First-principles data

monoclinic zirconium disulfide (#12), neutral S monovacancy (VS) (site 2 of 3), periodic cell with 36 atoms by DFT-LDA (remark: doubtful) -> net spin moment of the cell 0.000 μB
(001) tetragonal AgSe2Y surface (#113), 4.3 Å thick by HSE06 hybrid DFT -> computed band gap 3.2 eV
monoclinic Fe2MnNiPt2 (#10), Al incorporated on the Pt sublattice (AlPt), 1-in-16 replacement by r2SCAN meta-GGA -> lattice constant a 2.771 Å, lattice constant b 2.772 Å, lattice constant c 10.39 Å, mean distance from the doped site to its 12 nearest neighbours 2.716 Å, change in volume per atom -0.325 %
(010) monoclinic AsGa3InN3 surface (#8), 8.7 Å thick by HSE06 hybrid DFT -> electron affinity 4.3 eV
monoclinic BiCuSnTe3 (#11) by GGA-PBEsol -> energy of formation -0.1 eV per atom
rhombohedral Ga2In2N5Sc (#160) by DD-RSH-CAM -> computed widest gap near the Fermi level 1.753 eV, computed gap between filled and empty levels 1.753 eV
(001) monoclinic O4TiW surface (#4), 15.2 Å thick by HISS+SOC -> ionization potential 6.3 eV
monoclinic CuInSTe (#9) by PET-OMat-S (machine-learned potential) -> energy of formation -0.4 eV per atom
cubic indium germanate, Ru incorporated on the Ge sublattice (RuGe), 1-in-8 replacement by GGA-PBEsol -> substitution energy 2.7 eV
(001) orthorhombic InPdSr surface (#62), 16.9 Å thick by r2SCAN meta-GGA -> density of states within about 0.2 eV of the Fermi level 0.577 states/eV per atom
BaTiO3 (Amm2) by HISS -> computed widest gap near the Fermi level 4.295 eV, computed gap between filled and empty levels 4.295 eV [measured: BaTiO3 (P4mm): band gap = 3.05 eV (approximate value)]
BaSn2Te3 (P-3m1) by GGA-PBEsol -> hole mass (harmonic mean over directions) 0.183 m_e, shear modulus (Hill average) 23.06 GPa, Young's modulus (Hill average) 58.19 GPa, elastic constant C11 67.85 GPa, elastic constant C12 17.61 GPa
Au3CaZn3, slab cut parallel to the (0001) plane, ~10 Å thick, indexed on the ordered crystal's axes by DFT-LDA -> work function 3.7 eV
(11-20) trigonal Co2Cu4NiPt surface (#156), 3.8 Å thick by optB88-vdW -> work function 4.6 eV
Fr2NiO2 (I4/mmm), N substituting for O, 1 in 10 by HSE06 hybrid DFT -> computed gap between filled and empty levels 1.825 eV, net spin moment of the cell 9 μB, largest spin moment on one atom 1.409 μB
rhombohedral GaPtSc4Zn2 (#166), neutral Zn on the Sc site (ZnSc) (8-fold site), periodic cell with 32 atoms by HSE06 hybrid DFT -> density of states within about 0.4 eV of the Fermi level 0.396 states/eV per atom
cubic tetracalcium trialuminate (#217), Fe incorporated on the Al sublattice (FeAl), 1-in-12 replacement by PBEsol+SOC -> net spin moment of the cell 4.999 μB, largest spin moment on one atom 3.885 μB, largest orbital moment on one atom, in size 0.014 μB
(101) tetragonal hafnium oxide surface (#137), 14.6 Å thick by r2SCAN+D3(BJ)-ATM -> electron affinity 2.3 eV [measured: HfO2 (phase not stated): electron affinity = 2.7 eV]
(100) tetragonal CuIr2Ta surface (#139), 7.9 Å thick by mBEEF (remark: doubtful: it includes the strain energy of another functional's geometry) -> surface energy 2.9 J/m²
RbNaHg2Br6 (R-3) by GGA-PBEsol -> lattice constant a 7.116 Å, lattice constant c 24.85 Å, density 4.522 g/cm³, mean distance to the nearest neighbour 2.874 Å, shortest distance between two atoms 2.795 Å
Fe2P-type GePt2, Pd incorporated on the Pt sublattice (PdPt) (10-fold site), with 16.7% palladium by r2SCAN meta-GGA (remark: doubtful) -> density of states within about 0.4 eV of the Fermi level 0.253 states/eV per atom
Al3B2P4As (Cm) by r2SCAN meta-GGA -> energy of formation -0.4 eV per atom
rhombohedral Cu3LaS3 (#148), Y incorporated on the La sublattice (YLa), 1-in-4 replacement by HSE06 hybrid DFT -> computed widest gap near the Fermi level 2.233 eV, computed gap between filled and empty levels 2.233 eV
orthorhombic AlIr2Mo12Pt (#25), neutral Ir on the Mo site (IrMo) (next to 3 Ir, 10 Mo and 1 Pt), 32-site supercell, all Δμ = 0 relative to the elemental phases by HSE06 hybrid DFT (remark: doubtful: it includes the strain energy of another functional's geometry) -> defect formation energy -0.3 eV
LaCoB2 (Cc) by r2SCAN meta-GGA -> volume 15 Å³ per atom
monoclinic Co3Si5Zr2 (#15), Al incorporated on the Si sublattice (AlSi) (site 1 of 3), 1-in-20 replacement by HSE06 hybrid DFT -> substitution energy 0.6 eV
(110) tetragonal AlIrSc2 surface (#123), 11.6 Å thick by r2SCAN+rVV10 -> density of states within about 0.2 eV of the Fermi level 0.555 states/eV per atom
(110) cubic IrScYZn surface (#216), 4.7 Å thick by optB88-vdW -> work function 2.5 eV
monoclinic SSbSc4SeTe (#10) by PET-MAD-S 1.6 (machine-learned potential) -> volume 22 Å³ per atom
(100) monoclinic HgK2SeTe surface (#11), 15.9 Å thick by HSE06 hybrid DFT -> computed smallest direct gap 1.702 eV
tetragonal Br5Cs2OW (#107) by PET-MAD-S 1.6 (machine-learned potential) -> volume 34 Å³ per atom
cubic Mn8N (#225) by PET-OMat-S (machine-learned potential) -> bulk modulus 141 GPa